Computed values

We ran DFT (PBEsol) on calcite-type GaBO3 and found that its formation energy per atom is -2.20 eV/atom. When Mn5Si3-type Zr5Si3 in P63/mcm (on the r2SCAN structure) is calculated with RPA (remark: from hcp Zr), the formation energy per atom is -0.83 eV/atom. Experimentally, Zr5Si3 (P63/mcm) has a formation enthalpy of -138 kcal/mol, or -0.748 eV/atom (298 K). When strontianite (SrCO3) in Pnma is calculated with RPBE, the formation energy per atom is -2.16 eV/atom. When SrCO3 (Pnma) is measured, the formation enthalpy is -2.525 eV/atom (strontianite, 298 K). When orthorhombic TlTiO(PO4) in Pna21 is calculated with r2SCAN+D4, the formation energy per atom is -2.61 eV/atom.